C4H6Ag2F6O7S2 in P-1 by r2SCAN+rVV10 → shear modulus μ 6.7 GPa, E-modulus 17.9 GPa, lateral contraction ratio ν 0.34, density 3.10 g/cm3, bulk modulus under hydrostatic loading 18.0 GPa, universal anisotropic index 1.8
C14H14CoN2O4 in P-1 by r2SCAN+rVV10 → shear modulus μ 8.7 GPa, E-modulus 22.8 GPa, lateral contraction ratio ν 0.31, density 1.68 g/cm3, bulk modulus under hydrostatic loading 14.2 GPa, universal anisotropic index 17
RhY3B7 in Cmcm by r2SCAN → shear modulus μ 141 GPa, E-modulus 331 GPa, lateral contraction ratio ν 0.18, density 5.72 g/cm3, bulk modulus under hydrostatic loading 171 GPa, universal anisotropic index 0.02
Ni2Sr13 in P-1 by r2SCAN → shear modulus μ 8.3 GPa, E-modulus 20.8 GPa, lateral contraction ratio ν 0.25, density 2.85 g/cm3, bulk modulus under hydrostatic loading 13.7 GPa, universal anisotropic index 0.98
SrPtGeSi2 in I4mm by r2SCAN → shear modulus μ 51.1 GPa, E-modulus 131 GPa, lateral contraction ratio ν 0.28, density 7.10 g/cm3, bulk modulus under hydrostatic loading 97.7 GPa, universal anisotropic index 0.05
CuPt2Hf in I4/mmm by r2SCAN → shear modulus μ 83.3 GPa, E-modulus 221 GPa, lateral contraction ratio ν 0.33, density 17 g/cm3, bulk modulus under hydrostatic loading 216 GPa, universal anisotropic index 0.91
Ti2MnNiPt2Ga2 in P-4m2 by r2SCAN → shear modulus μ 51.1 GPa, E-modulus 138 GPa, lateral contraction ratio ν 0.35, density 10.8 g/cm3, bulk modulus under hydrostatic loading 155 GPa, universal anisotropic index 1.2
Sc2ZrMoO8 in Cmmm by r2SCAN → shear modulus μ 91.6 GPa, E-modulus 238 GPa, lateral contraction ratio ν 0.30, density 4.67 g/cm3, bulk modulus under hydrostatic loading 189 GPa, universal anisotropic index 2.0